| formula | space group | case | theory | remark | result |
|---|---|---|---|---|---|
| amorphous SiO2 with 4.1 OH per nm² | - | C atom (in C4H12NSi; bonded to 2 H, N and C; one of 2 alike) of the adsorbed product of the step O-H* + SiH2(NEt2)2 → O-SiH2(NEt2)* + HNEt2, coverage 0.69 per nm² | PBEsol ΔSCF on r2SCAN+rVV10 geometries | not checked against measurements; one small patch, and a learned potential made the glass; the surface is metastable, as it has a lower form; the product may have lower forms | core-level C 1s binding-energy shift (relative to C bonded to 2 H, N and C in gaseous SiH2(NEt2)2) -0.10 eV |
| clean (1̄11)-oriented monoclinic HfO₂ surface | - | C atom (in C2H3O2; bonded to 3 H and C) of reacted acetic acid (split into C2H3O2 (on Hf) and H (on O)), at a coverage of 0.76/nm² | PBEsol ΔSCF on r2SCAN+rVV10 geometries | not checked against measurements; other products may be lower | C 1s CLS vs. the C site with 3 H and one C as bonded neighbors in gas-phase AcOH -1.08 eV |
| bare TiSi₂ (001) substrate (C54 phase) | - | C atom (in C3H9Pt; bonded to 3 H and Pt, and to Ti of the surface; one of 2 alike) of reacted Pt(MeCp)Me3 (split into C3H9Pt (on Si and Ti) and C6H7 (on Ti)), at a coverage of 0.64/nm² | r2SCAN ΔSCF on r2SCAN+rVV10 geometries | not checked against measurements; the thin slab distorts; the surface is metastable, as it has a lower form; other products may be lower | C 1s binding energy shift relative to C bonded to 3 H and Pt in gas-phase MeCpPtMe3, with the work function of the adsorbate-free surface added -1.14 eV; initial-state part of the C 1s shift (relative to C bonded to 3 H and Pt in gaseous Pt(MeCp)Me3, after adding the adsorbate-free surface's work function) 1.04 eV; final-state (screening) part of the C 1s shift (relative to C bonded to 3 H and Pt in gaseous Pt(MeCp)Me3, after adding the adsorbate-free surface's work function) -2.18 eV |
| pristine Cu(111) | - | C atom (in C2H6ClSi; bonded to 3 H and Si; one of 2 alike) of reacted SiMe2Cl2 (split into C2H6ClSi (on Cu) and Cl (on Cu)), at a coverage of 1.14/nm² | PBEsol ΔSCF on r2SCAN+rVV10 geometries | not checked against measurements; other products may be lower | core-level C 1s binding-energy shift (relative to C bonded to 3 H and Si in gaseous SiMe2Cl2, after adding the adsorbate-free surface's work function) -1.95 eV |
| pristine InP(110) | - | C atom (in C2H6Ga; bonded to 3 H and Ga; one of 2 alike) of reacted GaMe3 (split into C2H6Ga (on P) and CH3 (on In)), at a coverage of 0.68/nm² | PBEsol ΔSCF on r2SCAN+rVV10 geometries | not checked against measurements; other products may be lower | ΔBE(C 1s) vs. C bonded to 3 H and Ga in GaMe3(g) -0.81 eV |
| Mo(110), with half a layer of O in threefold hollows (2×1) | - | C atom (in C4H10Al; bonded to 3 H and C; one of 2 alike) of reacted AlEt3 (split into C4H10Al (on O) and C2H5 (on Mo)), coverage 0.89 per nm² | r2SCAN ΔSCF on r2SCAN+rVV10 geometries | not checked against measurements; other products may be lower | core-level C 1s binding-energy shift (relative to C bonded to 3 H and C in gaseous AlEt3, after adding the adsorbate-free surface's work function) -1.03 eV; initial-state part of the C 1s shift (relative to C bonded to 3 H and C in gaseous AlEt3, after adding the adsorbate-free surface's work function) 0.80 eV; final-state (screening) part of the C 1s shift (relative to C bonded to 3 H and C in gaseous AlEt3, after adding the adsorbate-free surface's work function) -1.83 eV |
| bare Si(100), with buckled dimers (p(2×2)) | - | C atom (bonded to 2 H, C and Al; C-C 1.53 Å, C-Al 1.99 Å; one of 2 alike) of intact adsorbed AlEt3, coverage 0.85 per nm² | PBEsol ΔSCF on r2SCAN+rVV10 geometries | not checked against measurements; at best metastable, as a reacted form is lower | C 1s core-level shift vs. C bonded to 2 H, C and Al in gas-phase Al(C2H5)3 -1.45 eV |
| CoSi₂(111) (bare, Si-Co-Si termination) | - | C atom (bonded to O and 2 C, and to Co of the surface) of intact adsorbed acetylacetone (enol), at a coverage of 0.91/nm² | RPBE ΔSCF on r2SCAN+rVV10 geometries | not checked against measurements | core-level C 1s binding-energy shift (relative to C bonded to O and 2 C in gaseous Hacac, 1.25, 1.43 and 1.50 Å from its heavy neighbours, after adding the adsorbate-free surface's work function) -2.22 eV |
| bare Rh(111) | - | C atom (bonded to 3 H and C; one of 2 alike) of intact adsorbed AlMe2(OiPr), coverage 1.01 per nm² | RPBE ΔSCF on r2SCAN+rVV10 geometries | not checked against measurements; partly dissociated, with a bond stretched by over 18%; at best metastable, as a reacted form is lower | core-level C 1s binding-energy shift (relative to C bonded to 3 H and C in gaseous AlMe2(OiPr), after adding the adsorbate-free surface's work function) -0.95 eV |
| beta-Si3N4 | P63/m | interstitial C, charge -2, on the N site with 3 Si at 1.73 to 1.74 Å, atom: C with 1 N at 1.50 Å and 3 Si at 1.80 to 1.83 Å, part of the defect | r2SCAN ΔSCF | such values missed their lab check | C 1s core-level binding energy shift relative to substitutional C on the Si site in charge state 0 -7.16 eV; initial-state term of ΔE_B(C 1s) (reference: C on the Si site, defect charge 0) -7.06 eV; final-state contribution to the C 1s core-level shift relative to C on the Si site in charge state 0 -0.10 eV |
| pristine RuAl(110) | - | C atom (in C5H16NSi2; bonded to 3 H and Si; one of 5 alike) of reacted SiMe3(NHSiMe3) (split into C5H16NSi2 (on Ru) and CH3 (on Ru)), at a coverage of 1.00/nm² | r2SCAN ΔSCF on r2SCAN+rVV10 geometries | not checked against measurements; other products may be lower | core-level C 1s binding-energy shift (relative to C bonded to 3 H and Si in gaseous SiMe3(NHSiMe3), after adding the adsorbate-free surface's work function) -0.64 eV; initial-state part of the C 1s shift (relative to C bonded to 3 H and Si in gaseous SiMe3(NHSiMe3), after adding the adsorbate-free surface's work function) 1.22 eV; final-state (screening) part of the C 1s shift (relative to C bonded to 3 H and Si in gaseous SiMe3(NHSiMe3), after adding the adsorbate-free surface's work function) -1.86 eV |
| hydroxylated α-Al₂O₃(0001) slab carrying 15.3 bridging OH groups per square nanometer of surface | - | C atom (bonded to 3 H and Ga; one of 3 alike) of intact adsorbed GaMe3, at a coverage of 0.73/nm² | r2SCAN ΔSCF on r2SCAN+rVV10 geometries | not checked against measurements | ΔBE(C 1s) vs. C bonded to 3 H and Ga in GaMe3(g) -1.57 eV; initial-state part of the C 1s shift (relative to C bonded to 3 H and Ga in gaseous GaMe3) -0.64 eV; final-state (screening) part of the C 1s shift (relative to C bonded to 3 H and Ga in gaseous GaMe3) -0.93 eV |
| pristine Ru(0001) | - | C atom (in CH3; bonded to 3 H, and to 3 Ru of the surface; one of 2 alike) of reacted AlMe3 (split into CH3Al (on Ru) and 2 × CH3 (on Ru)), at a coverage of 0.99/nm² | PBEsol ΔSCF on r2SCAN+rVV10 geometries | not checked against measurements; other products may be lower | C 1s core-level shift with respect to C bound to 3 H and Al in gaseous TMA, after addition of the adsorbate-free surface work function -0.07 eV |
| bare TiN(100) | - | C atom (bonded to 3 H and C; one of 3 alike) of intact adsorbed NEt3, coverage 0.86 per nm² | PBEsol ΔSCF on r2SCAN+rVV10 geometries | not checked against measurements; the hole is probably overscreened in this small cell | core-level C 1s binding-energy shift (relative to C bonded to 3 H and C in gaseous NEt3, after adding the adsorbate-free surface's work function) -1.33 eV |
| pristine Ir(111) | - | C atom (bonded to 3 H and C; C-C 1.52 Å; 3.0 Å above the adsorbate-free surface's top heavy atom) of intact adsorbed AlEt3, at a coverage of 0.98/nm² | PBEsol ΔSCF on r2SCAN+rVV10 geometries | not checked against measurements; partly dissociated, with a bond stretched by over 18% | core-level C 1s binding-energy shift (relative to C bonded to 3 H and C in gaseous AlEt3, after adding the adsorbate-free surface's work function) -0.70 eV |
| hydroxylated monoclinic ZrO₂(1̄11) surface (4.5 bridging OH/nm²) | - | C atom (in C3H7Cl2Si; bonded to 2 H, C and Si) of reacted Si(nPr)Cl3 (split into C3H7Cl2Si (on O and Zr) and Cl (on Zr)), at a coverage of 0.75/nm² | HSE06 ΔSCF on r2SCAN+rVV10 geometries | not checked against measurements; other products may be lower | core-level C 1s binding-energy shift (relative to C bonded to 2 H, C and Si in gaseous Si(nPr)Cl3) -2.07 eV |
| 4H-CSi | P6₃mc, hexagonal | silicon–fluorine complex (Si_{C}–Fᵢ), 4H polytype, charge -1, on the C site with 4 Si at 1.88 to 1.90 Å, atom: C with 4 Si at 1.84 to 1.93 Å and 1 F at 2.29 Å, 2.3 Å from the defect | HSE06 ΔSCF on r2SCAN geometries | such values missed their lab check | ΔE_B(C 1s) relative to the same site in the perfect lattice -0.81 eV; C 1s core-level binding energy shift relative to the average over C sites in the perfect crystal -0.78 eV |
| pristine Co(0001) | - | C atom (bonded to O and Mo, and to 3 Co of the surface; one of 2 alike) of intact adsorbed Mo(CO)6, at a coverage of 1.19/nm² | PBEsol ΔSCF on r2SCAN+rVV10 geometries | not checked against measurements; at best metastable, as a reacted form is lower | chemical shift ΔE_b of the C 1s photoelectron line after adding the work function of the surface without adsorbates, taking C attached to O and Mo in gas-phase Mo hexacarbonyl as zero -2.91 eV |
| pristine GaAs(110) | - | C atom (bonded to H and 2 C; one of 3 alike) of intact adsorbed pyridine, at a coverage of 0.74/nm² | PBEsol ΔSCF on r2SCAN+rVV10 geometries | not checked against measurements; less sure, as electrons probably drifted into a level that the hole pulls down | core-level C 1s binding-energy shift (relative to C bonded to H and 2 C in gaseous pyridine, 1.39 and 1.39 Å from its heavy neighbours) -0.45 eV |
| OH-terminated amorphous InGaZnO₄ (6.9 OH nm⁻²) | - | C atom (bonded to H, N and C; one of 2 alike) of intact adsorbed pyridine, at a coverage of 0.86/nm² | PBEsol ΔSCF on r2SCAN+rVV10 geometries | not checked against measurements; one small patch, and a learned potential made the glass; the surface is metastable, as it has a lower form; a bond of the surface opens | core-level C 1s binding-energy shift (relative to C bonded to H, N and C in gaseous pyridine) -0.49 eV |
| adsorbate-free Ge(100) with buckled Ge-Ge dimers in a p(2×2) arrangement | - | C atom (bonded to 2 H, O and C) of intact adsorbed EtOH, at a coverage of 0.78/nm² | HSE06 ΔSCF on r2SCAN+rVV10 geometries | not checked against measurements; less sure, as electrons probably drifted into a level that the hole pulls down | core-level C 1s binding-energy shift (relative to C bonded to 2 H, O and C in gaseous EtOH) -0.56 eV |